First-principles data

Within r²SCAN+D3(BJ)-ATM, tetragonal SrScPd₂Al (1 0 0) (I4̄m2) (8.5 Å slab) is found to have a theoretical band gap of 0.0 eV. The (110) surface of TaW2Mo8 (C2/m) (12.4 Å film) was studied in HSE, where its theoretical band gap equals 0.0 eV. Within HSE, hexagonal Ca₆NiAs₂ (101̄0) (P6̄2m) (20.4 Å slab) is found to have a theoretical band gap of 0.0 eV. Within r²SCAN, monoclinic V₅Se₂S₂ (C2/m) is found to have a theoretical band gap of 0.0 eV. Within HSE12s, monoclinic CsCu₂Cl₂I (1 0 0) (P2₁/m) (21.2 Å slab) is found to have a theoretical band gap of 3.8 eV. A (110) film of TiVCoAl (about 8 Å thick, with Mg for the outermost Al) was studied in PBEsol+DMFT, where its theoretical band gap equals 0.0 eV. orthorhombic CaCuP₂ (Cmcm) was studied in TM, where its theoretical band gap equals 0.0 eV. tetragonal In₂Al₂PAs₃ (P4̄m2) was studied in TM, where its theoretical band gap equals 1.1 eV. A sheet of Mo4Se7S (R3m) (2 layers) was studied in GW (G0W0 from r²SCAN), where its theoretical band gap equals 1.9 eV. orthorhombic Rh₂B (0 0 1) (Pnnm) (6.3 Å slab) was studied in r²SCAN, where its theoretical band gap equals 0.0 eV. BaFeTeO6 (P312) was studied in r²SCAN+rVV10 (remark: doubtful: the run may have ended in a false, metastable or unconverged electronic or spin state), where its theoretical band gap equals 0.0 eV. Within mBEEF, the (001) surface of AgCu3 (Imma) (7.4 Å film) is found to have a theoretical band gap of 0.0 eV.